compound	symmetry	theory	magnetization M [μ_B/atom]
AgLiO	I4/mmm	r2SCAN+rVV10	0.00